Simulation summary

Crystal  System  Theory  Remark  Result
(10$\bar{1}$0) face of beta-Si$_{3}$N$_{4}$ bearing 4.5 NH$_{2}$ and 4.5 NH species per square nanometre  O atom (in CHO2; bonded to C; accepting an H bond from N) of the adsorbed product of the step NH2* + HCOOH → O2CH* + NH3, coverage 0.76 per nm²  r²SCAN ΔSCF on r²SCAN+rVV10 geometries  not checked against measurements; the product may have lower forms  O 1s CLS in the initial-state approximation, relative to O bonded to C in isolated HCOOH molecules -0.55 eV
hydroxylated bixbyite Y$_{2}$O$_{3}$(111) surface with 3.1 bridging OH groups per nm²  O atom (in C5HF6O2; bonded to C, and to Y of the surface; one of 2 alike) of reacted hexafluoroacetylacetone (enol) (split into C5HF6O2 (on Y) and H (on O)), coverage 0.52 per nm²  r²SCAN ΔSCF on r²SCAN+rVV10 geometries  its lab check passed, but had no case like this; other products may be lower  O 1s core-level shift excluding final-state screening, relative to the same line of the substrate 2.53 eV